DFT results

Q: What does DFT-r2SCAN give for orthorhombic IrRuCo (Imm2, #44)?
A: The worst-axis ρ_0λ is 5.84 ×10⁻¹⁶ Ω m² and the spin polarisation of the current is -22 %.

Q: What does DFT-r2SCAN give for monoclinic Pd₈Si₂Te (C2/m, #12)?
A: The worst-axis ρ_0λ is 20.1 ×10⁻¹⁶ Ω m².

Task: estimate the DFT-r2SCAN result for monoclinic NbSnYb₂O₆ (C2/m, #12).
Answer: worst-axis ρ_0λ 242 ×10⁻¹⁶ Ω m² and spin polarisation of the current -100 %

Q: What does DFT-r2SCAN give for Pd3Pt2In4 (C2/m)?
A: The worst-axis ρ_0λ is 16.9 ×10⁻¹⁶ Ω m².

Q: What does DFT-r2SCAN give for monoclinic Pt₆Co₅Mn (P2/m, #10)?
A: The worst-axis ρ_0λ is 14.0 ×10⁻¹⁶ Ω m² and the spin polarisation of the current is 61 %.

Q: What does DFT-r2SCAN give for orthorhombic CdPt₂Sr₂ (Immm, #71)?
A: The worst-axis ρ_0λ is 24.5 ×10⁻¹⁶ Ω m².

Task: estimate the DFT-r2SCAN result for tetragonal Nb₅Ge₂Sb (I4/mcm, #140).
Answer: worst-axis ρ_0λ 15.6 ×10⁻¹⁶ Ω m²

Q: What does DFT-r2SCAN give for tetragonal AlZrSc (I4mm, #107)?
A: The worst-axis ρ_0λ is 26.9 ×10⁻¹⁶ Ω m².